Computed values

Within hybrid DFT (HSE06), an iridium substitutional on aluminum in AlN (net spin 3 μB at charge -1 and 2 μB at charge -2) (remark: the carrier changes its orbital on the way; such barriers missed their lab check, and real ones can be far lower) is found to have a ΔEb for e⁻ capture (Marcus), initial charge state -1 of 0.03 eV. Within HISS + transition-state theory with r2SCAN prefactors, interstitial H in amorphous InGaZnO4 of low density (5.24 g/cm³) (168-atom sample no. 6) (remark: a learned potential made the glass; the activation energy is too high, to judge by measurements) is found to have a log10 of the frequency factor D0 for diffusion in cm²/s, charge +1, 100–400 °C of -1.5. Within ωB97M-V//ωB97X-D3(BJ), gas-phase ligand exchange between GaH2(C2H5) and BH3 to form GaH3 and BH2CH2CH3 (remark: not checked against measurements) is found to have a ΔrH(298 K) of -30.3 kJ mol⁻¹, a Gibbs free energy change for the reaction at 100 °C and 1 bar of -32.3 kJ mol⁻¹, a Gibbs free energy change for the reaction at 200 °C and 1 bar of -32.9 kJ mol⁻¹, a Gibbs free energy change for the reaction at 300 °C and 1 bar of -33.4 kJ mol⁻¹ and a Gibbs free energy change for the reaction at 400 °C and 1 bar of -34.0 kJ mol⁻¹. Within r2SCAN+rVV10, a surface O atom (bonded to 3 Zr, and to Ti of the adsorbate; 0.4 Å below the adsorbate-free surface's top heavy atom) beside intact adsorbed Ti(NMe2)4 on clean (-111) face of ZrO2 in the monoclinic phase (coverage 0.75 per nm²) is found to have a d_min(O–Zr) of 2.17 Å, a maximum bond distance r_max(O–Zr) of 2.33 Å and a surface–adsorbate O–Ti bond length of 2.30 Å. SiHCl3 adsorbed on Co/Si-terminated CoSi(100) precovered with 4.3 PF3 per nm² (1.17 nm² cell) was studied in optB88-vdW//rev-vdW-DF2 (remark: the same calculation in rev-vdW-DF2 missed its lab check on clean surfaces; an adsorbed state may be short-lived; a pose with a barely broken bond is lower; it may split as it lands; it binds differently on the clean surface), where its shift in adsorption energy vs. the clean surface (positive if weaker) equals 0.38 eV. A C atom (in C5H4F3O2, which has no bond to the surface; bonded to 3 H and C) of reacted trifluoroacetylacetone (enol) (split into C5H4F3O2 (with no bond to the surface) and H (on N)) on β-Si3N4 (0001) facet functionalized with NH2 at 6.0/nm² and NH at 6.0/nm² (coverage 0.67 per nm²) was studied in HSE06 ΔSCF on r2SCAN+rVV10 geometries (remark: its lab check passed, but had no case like this; other products may be lower), where its C 1s binding energy (referenced to the vacuum level of the adsorbate-free surface, calibrated to one measured line) equals 289.14 eV. The recoil ejection of H from the surface of initially bare Si(100), with buckled dimers (p(2×2)), then modified (added HBr: 0.8 per nm²) (kick along the outward normal to the H atom, which has 1 H-Si bond to the surface and lies 0.63 Å below the highest atom, 1.18 nm² cell at 0 K) was studied in DFT (r2SCAN) (remark: this method missed its lab check on differences between elements' cohesive energies), where its single-point removal energy of neutral H with no geometry optimization equals 3.48 eV. Within rev-vdW-DF2, the reaction Mo(CH3C(CH2)(CH3)N)((CH3)3CN)(N(CH3)2)2* → Mo((CH3)3CN)(N(CH3)2)2* + CH3C(CH2)(CH3)N* on Si-terminated Mo5Si3(110) is found to have a molybdenum-nitrogen distance in the activated complex (bond being broken) of 2.93 Å, a rigid-slab imaginary frequency at the first-order saddle point, given as a positive number of 150 1/cm, a total net Bader charge of the adsorbed species in the TS geometry of -1.90 e and a ZPE correction to Ea,fwd of -0.07 eV. NH2 on Ir(211) in the presence of preadsorbed acac (1.6 ligands/nm²) (1.82 nm² cell, acac: acetylacetonate) was studied in RPBE//rev-vdW-DF2 (remark: the same calculation in rev-vdW-DF2 missed its lab check on clean surfaces; the layer has a lower arrangement that the search missed; the search may have missed a lower arrangement of the layer; the clean surface's cell may differ in width), where its shift in adsorption energy vs. the clean surface (positive if weaker) equals 0.17 eV. Within r2SCAN+rVV10//rev-vdW-DF2, the loss of one H atom from adsorbed CH3N(C)CH2C(CH3)O to the Ni(111) surface, leaving CH3N(C)CH2C(CH2)O* and H* (remark: not checked against measurements) is found to have a reaction energy for separately adsorbed reactants and products of -0.47 eV. Within HSE06 on r2SCAN geometries, an O atom (bonded to 3 Ga; 3.46 Å from the defect) at an O vacancy holding two H (charge +2; as one H on metal and a hydroxyl; the missing O was bonded to 2 Ga and 1 Zn; nearest metals Ga at 1.8 Å, Ga at 2.1 Å, Zn at 2.5 Å, Ga at 2.9 Å and Ga at 3.1 Å) in amorphous Ga-Zn mixed oxide with a molar Ga-to-Zn ratio of 5:1 (remark: such values missed their lab check; a learned potential made the glass) is found to have a C_Q (e²qQ/h) of ¹⁷O of 5.43 MHz. Within rev-vdW-DF2, an adsorbed Pd4 cluster on an α-cristobalite SiO2(101) slab with areal densities of 2.4 nm⁻² for OSi(CH3)3 and 2.4 nm⁻² for OH (unreacted with the surface) (remark: the same calculation in r2SCAN+rVV10 missed its lab check; may include a change of the surface itself; an atom lies within the surface; the flat form isn't level) is found to have a ΔE(upright or heaped − flat-lying) of -0.38 eV.